First-principles data

## ZnTe [F-43m], (110) surface
r2SCAN+rVV10 results
surface energy: 0.4 J/m2
experiment: surface energy 0.56 J/m² ((110) face, fracture energy, fracture experiments)

## Mg<sub>2</sub>CaP<sub>2</sub> [P-3m1, trigonal]
G0W0@r2SCAN, with spin-orbit coupling where it matters, at 300 K results
density-of-states mass of the holes by G0W0: 0.68 mₑ